Computed values

According to HISS + one-dimensional multiphonon theory with HSE06 coupling, a substitutional F impurity at the O site (F_{O}) in α-quartz SiO2 (μ_tot(q = +1) = 0 μB, μ_tot(q = 0) = 1 μB) (remark: one charge is never the lowest (negative U); one vibration describes it poorly; from an extrapolated curve; other routes probably dominate; near or past the s-wave limit, so it only shows fast capture; such values missed their lab check badly, and real capture can be far faster) has an electron capture cross-section σn at 300 K via direct multiphonon emission, defect charge q = +1 before capture of 7.9e-17 cm².
At the HSE06 on r2SCAN+rVV10 geometries level, an unsupported (100) nanosheet comprising 8 cationic layers of orthorhombic Pca21-HfO2 (top and bottom surfaces each with 2 adsorbed H2O per 25 Å² cell, polar direction c) (remark: the same calculation in r2SCAN+rVV10 missed its lab check) shows a surface energy (mean of both faces, relative to the crystal and free H2O at 0 K) of 0.02 J/m2 and a [E(slab + n H2O) − E(bare slab) − n E(H2O)]/n of -1.194 eV.
At the DFT (LDA) level, wurtzite Al0.67Sc0.33N with Lu on 4.17% of the cation sites (stress-free, one quasi-random Al30Sc16Lu2N48 cell, uniform polarization reversal through the layered hexagonal structure) (remark: not checked against measurements) shows a barrier height for polarization switching of 43.9 meV per formula unit, a reaction energy of polarization switching, E_final − E_initial, without dopant rearrangement of 1.3 meV per formula unit and a switched charge density along c divided by two (Ps) of 103.2 μC/cm².
According to optB88-vdW//rev-vdW-DF2, the loss of one H atom from adsorbed CH3CHCH2 to the N/Ti-terminated TiN(100) surface, leaving CH3CHCH* and H* (remark: the same calculation in rev-vdW-DF2 missed its lab check) has a reaction barrier measured from the adsorbed reactant of 1.54 eV and a transition-state energy relative to the gas-phase reactant of 0.91 eV.